DFT results

We ran r²SCAN on Mg₅CdPt₄Au₂ in I4/mmm (at 15 GPa) and found that its minimum optical phonon frequency ω_min at the Γ point (imaginary modes negative) is 75.87 cm⁻¹. We ran HSE on Mg₂CoZn₂Hg in C2/m (keeping the Mg₂CoZn₂Cu lattice) and found that its minimum optical phonon frequency ω_min at the Γ point (imaginary modes negative) is 41.69 cm⁻¹. When FeRuSi₂ in P4/mmm is calculated with PET-OMAD-S (machine-learned potential), the isotropic shear modulus μ (Hill approximation) is 114.1 GPa, the Young's modulus E in the Hill approximation is 296.1 GPa, the highest zone-center phonon frequency of the computed cell is 397.1 cm⁻¹, the enthalpy of mixing ΔH_mix from the Pm3̄m end members FeSi and RuSi is 54.91 meV atom⁻¹, the ν (Hill average) is 0.298 and the longitudinal acoustic velocity (polycrystalline average) is 7.136 km s⁻¹. When GeSi₅C₆ in C222 (keeping the SnSi₅C₆ lattice) is calculated with RS-DDH, the computed E_gap is 2.35 eV. When RuRh2In in Fm-3m is calculated with MS-PBEl, the DOS near E_F (about ±0.2 eV) is 1.248 states/eV per atom, the average Fermi velocity is 2.146 10⁵ m/s, the spin polarisation in the vicinity of the Fermi level is -62.85 % and the highest spin moment of any atom is 2.133 Bohr magnetons. When Mg₃CdO₄ in Imm2 is calculated with r²SCAN, the minimum optical phonon frequency ω_min at the Γ point (imaginary modes negative) is 127.0 cm⁻¹. We ran GW (G0W0 from r2SCAN) on Pb₄CdSTe₄ in R3̄m (-1.6% (0001) biaxial strain) and found that its computed min. direct gap is 1.130 eV. When LaAuSn in P6₃mc (-1% (0001) biaxial strain) is calculated with GGA-PBEsol, the minimum optical phonon frequency ω_min at the Γ point (imaginary modes negative) is 55.87 cm⁻¹. When VNb₃C₂N₂ in P3m1 is calculated with SevenNet-0 (machine-learned potential), the cell volume per atom is 10.9 Å3/atom. When TiTaN₂ in Pmmn (keeping the TiMoN₂ lattice) is calculated with WC, the DOS near E_F (about ±0.2 eV) is 0.359 states/eV per atom. We ran r²SCAN on CrP in I4₁md (keeping the VP lattice) and found that its net magnetization is 0.53 μB per atom. When Cu2TeBr6 in R-3 is calculated with rVV10, the incompressibility is 20 GPa. We ran HSE on Sc2IrAg in P4/mmm (remark: doubtful: it includes the strain energy of another functional's geometry) and found that its ΔE_f is -0.78 eV per atom. We ran r²SCAN on PdPbF₆ in R3̄ (+1% (0001) biaxial strain) and found that its cell length c is 15.06 Å, its ρ is 5.681 g/cm^3, its avg. NN distance r_NN is 1.986 Å, its minimum first-shell coordination distance d_min of Pb is 2.460 Å, its distance from lead to the furthest atom in its first coordination sphere is 2.460 Å and its ε_zz (z normal to the (0001) plane) is -0.738 %. When Lu4NO3 in Pm-3m is calculated with HSE, the DOS near E_F (about ±0.2 eV) is 0.228 states/eV per atom, the isotropic shear modulus μ (Hill approximation) is 105.2 GPa, the Young's modulus E in the Hill approximation is 260.7 GPa, the elastic modulus C11 is 362.1 GPa, the elastic modulus C12 is 68.36 GPa and the elastic modulus C44 is 84.00 GPa. When Nb3Au2 in I4/mmm (+1.5% uniaxial strain along [100]) is calculated with PET-OMat-S (machine-learned potential), the minimum optical phonon frequency ω_min at the Γ point (imaginary modes negative) is 80.82 cm⁻¹. When In₂BN₂P in Imm2 is calculated with r²SCAN, the minimum optical phonon frequency ω_min at the Γ point (imaginary modes negative) is 109.6 cm⁻¹. Measurements on Cd0.4Zn0.6O (alloy, wurtzite, P63mc) find an optical gap of 2.95 eV (direct, electrodeposited polycrystalline film, optical transmission). When Cd₂Zn₃O₅ in Cm is calculated with LMBJ, the computed min. direct gap is 1.971 eV. We ran r²SCAN on ZnAlPS in R3m and found that its computed E_gap is 2.57 eV. We ran r²SCAN on CdPbGePAs in P1 and found that its DOS near E_F (about ±0.4 eV) is 0.100 states/eV per atom and its highest zone-center phonon frequency of the computed cell is 311.7 cm⁻¹. When PdNiBi in P6̄2m is calculated with r2SCAN+rVV10 (remark: doubtful), the DOS near E_F (about ±0.2 eV) is 0.432 states/eV per atom. When GeSi₂ in P3m1 (+2.4% axial strain in the [0001] direction) is calculated with HSE, the computed E_gap is 1.05 eV. When Mo₂N in R3̄m (at 2 GPa) is calculated with HSE, the DOS near E_F (about ±0.2 eV) is 0.385 states/eV per atom and the average Fermi velocity is 5.015 10⁵ m/s. When CdHg₂S₃ in P3m1 is calculated with B3LYP, the computed min. direct gap is 1.040 eV.